Calculated properties

GeSnO4 [P21/c], (001) surface, 7.7 Å film by r2SCAN+D3(BJ)-ATM => electron affinity (EA) 5.86 eV
Ga$_{2}$Al$_{3}$P$_{3}$As$_{2}$ [Imm2] by PET-MAD-S 1.6 (machine-learned potential) => bulk modulus 73 GPa
BiSbTeSe$_{2}$, 2D slab by WC (remark: doubtful: it includes the strain energy of another functional's geometry) => formation energy from the elements -0.21 eV per atom
InGa$_{2}$Al$_{2}$As$_{5}$ [I-4m2] by revPBE+D3(BJ) => effective mass of electrons 0.06 mₑ